Simulation summary

DFT (r2SCAN) predicts that Ca3YNP2 in Immm has a volume of 22.3 Å³ per atom.